{"compound": "single-silanol-terminated (101) surface of α-cristobalite SiO2 with a hydroxyl density of 4.9 nm⁻²", "system": "etch step (*O)3Si(CH3) + HCl(g) → (*O)3SiCl + CH4(g) (HCl replacing CH3), periodic slab with a lateral area of 1.63 nm²", "method": "rev-vdW-DF2//r2SCAN+rVV10", "remark": "r2SCAN+rVV10 missed its lab check on barriers", "energy barrier from the adsorbed reactants to the transition state [eV]": 1.93, "transition-state energy relative to the separated reactants [eV]": 1.57, "reverse activation barrier with respect to the adsorbed final state [eV]": 2.49}
{"compound": "clean Si(111)-2×2 with adatoms", "system": "reaction Ga(CH3)3(g) → Ga(CH3)2* + CH3* (dissociative adsorption; Ga(CH3)2 goes to the Si rest atom and CH3 to the Si adatom) at an adatom and the nearest rest atom (bare Si and bare Si), 1.54 nm² cell", "method": "RPBE//r2SCAN+rVV10", "remark": "r2SCAN+rVV10 missed its lab check on barriers", "Ea (from the adsorbed state) [eV]": 0.19, "transition-state energy relative to the separated reactants [eV]": 0.08, "energy barrier in the reverse direction [eV]": 1.72}